Calculated properties

crystal; space group; system; method; remark; result
BaMgBiH; P3m1; (11-20) surface, 12.0 Å film; SCAN; -; ionization potential 4.26 eV
Mg2Ga10B3N3P12; P1; close pair; DFT (r2SCAN); doubtful: the cells may differ in a second way, such as a distortion that only some of them made, so their differences needn't come from the stated change; E_int of the pair (< 0 for attraction) 1.842 eV
scheelite-type CaMoO4; I41/a; Pd substituting for Ca, 1 in 4; TM; doubtful: it includes the strain energy of another functional's geometry; substitution energy 8.30 eV
PtAg2Hg2Cu3; Pmmm; -; r²SCAN+SOC; doubtful: it includes the strain energy of another functional's geometry; E_mix (ref. PtHg4Cu3 and PtAg4Cu3, both Pmmm) -30.65 meV per atom
MnSnSb2O8; Cmmm; neutral O vacancy (next to 1 Mn, 1 Sb and 1 Sn), 24-atom cell; DFT (r2SCAN); not the ground state; "mean density of states in a window of roughly ±0.4 eV centred on EF 0.126 states/eV per atom; degree of spin polarisation around EF 52.86 %; M_tot per cell 9.687 Bohr magnetons; maximum local spin moment 4.189 Bohr magnetons"
Au3ZnSn3; R-3; (11-20) surface, 7.9 Å film; PET-OMAD-S (machine-learned potential); -; surface energy σ 0.59 J/m²
PdAu2Sn4; C2/m; (110) surface, 11.7 Å film; DFT (r2SCAN); -; "⟨dNN⟩ 2.703 Å; z_max − z_min of the slab's atomic positions 10.61 Å; separation of the closest pair of atoms 2.671 Å"
HfTi2O6; P1; neutral O vacancy (site 3 of 6), 36-atom cell; hybrid DFT (HSE06); doubtful: two programs disagree under PBEsol; M_tot per cell 2 Bohr magnetons
C15 NbCr2; -; copper incorporated on the niobium sublattice (Cu_Nb), 1 in 8; DFT (r2SCAN); -; mean density of states in a window of roughly ±0.4 eV centred on EF 0.816 states/eV per atom
SnGe2; Imma; -; DFT-LDA; doubtful: it includes the strain energy of another functional's geometry; E_form 0.05 eV/atom
Pd4Au3Sn2; C2/m; (001) surface, 8.4 Å film; DFT (PBEsol); -; work function Φ 5.00 eV
RbK4CuO2Se; P4/mmm; cesium incorporated on the rubidium sublattice (Cs_Rb), 1 in 4; MACE-MPA-0 (machine-learned potential); -; substitution energy 0.12 eV
RbLiSe; P4/nmm; (100) surface, 6.8 Å film; vdW-DF-C09; -; theoretical minimum direct band gap 2.021 eV
CaSn2O3; Pnma; -; rVV10; -; lowest zone-center optical phonon frequency (negative if imaginary) 20.31 1/cm
Ca3Al2Si2; Immm; -; hybrid DFT (HSE06); -; mean density of states in a window of roughly ±0.2 eV centred on EF 0.219 states/eV per atom
MnNi5; Cmmm; (100) surface, 3.5 Å film; hybrid DFT (HSE06); -; theoretical band gap 0.00 eV